DFT results

We ran HSE06 on monoclinic AgHgS [C2/m] and found that its E_f is -0.2 eV atom⁻¹.

We ran r2SCAN on SrSi2O5 [C2/c] and found that its E_f is -3.1 eV atom⁻¹.

When monoclinic Ti2Mo2C3 [C2/m] is calculated with r2SCAN, the E_f is -0.6 eV atom⁻¹.

We ran HSE06 on BaCaMgP2 [P3m1] and found that its E_f is -1.1 eV atom⁻¹.

We ran r2SCAN on Hf3GeC2 [P63/mmc] and found that its E_f is -1.0 eV atom⁻¹.

We ran HSE06 on rhombohedral molybdenum sesquioxide [R-3c] and found that its E_f is -1.7 eV atom⁻¹.

When monoclinic SrCoRuO5 [C2/c] is calculated with r2SCAN, the E_f is -1.7 eV atom⁻¹.

We ran r2SCAN on hexagonal Zr4AlSnC2 [P-6m2] and found that its E_f is -0.8 eV atom⁻¹.

We ran r2SCAN on DyNiIn [P-62m] and found that its E_f is -0.6 eV atom⁻¹.

When Cs2Pd3S4 [Fmmm] is calculated with HSE06, the E_f is -0.9 eV atom⁻¹.

When CsLuS2 [P63/mmc] is calculated with r2SCAN, the E_f is -2.1 eV atom⁻¹.

We ran r²SCAN+rVV10 on rhombohedral ZnInSbSe [R3m] and found that its E_f is -0.4 eV atom⁻¹.

When cubic ThRhSb [F-43m] is calculated with HSE06, the E_f is -1.4 eV atom⁻¹.

We ran r²SCAN+rVV10 on NiAs-type magnesium sulphide and found that its E_f is -1.7 eV atom⁻¹. Experimentally, MgS (Fm-3m) has a formation enthalpy of -346 kJ/mol, or -1.79 eV/atom (298.15 K).

When α-titanium nitride bromide is calculated with HSE06+D3, the E_f is -1.5 eV atom⁻¹.

When hexagonal SrPdAu4 [P-6m2] is calculated with r2SCAN, the E_f is -0.5 eV atom⁻¹.